Formula  Space group  Functional  Volume [Å³/atom]
Co2Ni3Pt4  C2/m  r²SCAN  13.1
orthorhombic MnWO₃F₂  Cmcm  r2SCAN+U  13.3
Rb2Mg(SeO3)2  R-3m  r²SCAN  15.9
SeAtBr  P1  r2SCAN+rVV10  38.7
La2Ni3IrP4  P-4m2  r²SCAN  15.9
Tl2PuCl6  C2/m  r2SCAN+rVV10  29.1
orthorhombic Fr₃KF₄  Cmmm  r²SCAN  26.8
rhombohedral Mg₂Pt₃Ga₂  R3̄m  r²SCAN  16.4